Calculated properties

compound; symmetry; system; functional; remark; result
Si–H bond-breaking reaction of SiH(SiH3)2–H, a cluster model for Si, with F⁻(aq); -; no extra explicit H2O, [etchant] = 1 M, associative mechanism; ωB97M-V/C-PCM//B3LYP-D4; "this method missed its lab check; with so few waters the separated reactants lie too high, so the etchant seems too reactive"; "free energy of the adduct intermediate relative to the isolated reactants at 25 °C -28.7 kJ/mol; G(product complex) − G(separated reactants) at 25 °C 60.3 kJ/mol"
indium zinc oxide (amorphous, 1 In per 3 Zn); -; "In atom (with a share of the trapped electrons; neighbours O at 2.12, 2.15, 2.17 and 2.33 Å; nearest metal In at 2.86 Å; 2.04 Å from the defect) at an O vacancy (charge 0; the missing O was bonded to 3 In and 1 Zn; nearest metals In at 1.8 Å, In at 2.0 Å, Zn at 2.5 Å, In at 2.7 Å and In at 3.5 Å)"; r2SCAN; "not checked against measurements; a learned potential made the glass; it may ionize in a larger cell; with the core hole its sign may differ"; "ΔE_B(In 1s, initial state) with respect to the pristine-film In average 0.39 eV; initial-state chemical shift of the In 1s XPS binding energy from the same atom's defect-free value 0.33 eV"
perovskite BaTiO3 with 1 In for Ti and 1 Nb for Ti in 8 formula units; -; lowest arrangement found, stress-free, space group Cm, pseudocubic axes a ≤ b ≤ c; r²SCAN+rVV10; "not checked against measurements; includes local shifts around the defects"; "average polar displacement of Ti along a 0.086 Å; average polar displacement of Ti along b 0.086 Å; c component of the average Ti polar displacement 0.153 Å"
NH2/NH-terminated β-Si3N4(0001) with 6.0 NH2 nm⁻² and 6.0 NH nm⁻²; -; "B atom (in BClH3N2; bonded to N and Cl, and to N of the surface) of the adsorbed product of the step N-BCl2* + N2H4 → N-BCl(NHNH2)* + HCl (earlier: BCl3 binds at N-H and loses Cl as HCl), adsorbed at an areal density of 0.67/nm²"; r²SCAN+rVV10; the product may have lower forms; "length of the B–N bond 1.41 Å; length of the B–Cl bond 1.81 Å; B(adsorbate)-N(surface) bond distance 1.41 Å; height z (z = 0 at the top heavy atom of the adsorbate-free surface) 1.4 Å"
hydroxyl-terminated α-Al2O3(0001) (15.3 μ-OH/nm²); -; "band of the C-C stretch of CH2 bonded to C and Si (mixed with the rock of CH3 bonded to C; the higher in wavenumber of 2 such; one mode per cell) at the reacting site after the step O-H* + Si(nPr)Cl3 → O-Si(nPr)Cl2* + HCl, slab model with a cell area of 1.4 nm²"; rev-vdW-DF2; "such values missed their lab check in r2SCAN+rVV10; the product may have lower forms"; ω_harm 1063 1/cm
zirconium nitride; Fm-3m; random substitution of zirconium by titanium, Zr-site fraction 6%, overall site fraction 2.9/100, no phonons, direction-averaged; PBEsol + Kubo-Greenwood; -; "residual electrical resistivity 1.2 uOhm cm; specific residual resistivity of the defects ρ_0/c 0.42 μΩ cm per % of sites"
La-V co-doped m-HfO2 (P21/c), 6.25 cat% La and 6.25 cat% V; -; fully relaxed Hf28La2V2O64 supercell, one special quasi-random structure; r²SCAN+rVV10; not checked against measurements; "shortest edge length of the pseudo-cubic unit cell 5.119 Å; middle pseudocubic lattice parameter 5.165 Å; longest pseudocubic lattice parameter 5.358 Å"
a-In–Ga–Zn–O with cation ratio In:Ga:Zn = 4:2:3; -; "In atom (bonded to 6 O; 3.68 Å from the defect) at an O vacancy with one H 2.8 Å away (charge -1; as H on metal; the missing O was bonded to 3 In; the metals nearest to the vacant site are In at 1.9 Å, In at 2.0 Å, In at 2.5 Å, In at 3.1 Å and In at 3.2 Å)"; r2SCAN; "such values missed their lab check, which had only other elements; a learned potential made the glass; metals trap two of the electrons, and in HSE06 such forms are almost never as stable as charge +1"; "indium-115 quadrupolar coupling C_Q 265 MHz; electric-field-gradient (EFG) asymmetry η 0.84"